First-principles data

At the LAK level, B2 PtMn (No. 221) (at 10 GPa) shows a net magnetic moment of 2.3 μB per atom.